DFT results

HSEsol predicts that an isolated sheet of SnO2 (bilayer, parallel stacking, O over O) has a calculated energy band gap of 3.86 eV.